DFT results

At the DFT (r2SCAN) level, trigonal Hf$_{3}$Y$_{2}$N$_{4}$ (P$\bar{3}$m1, No. 164) (species: N2) shows a reaction energy for N$_{2}$ evolution of 7.67 eV per molecule and a weight fraction released as N$_{2}$ in the first step of 1.3 %.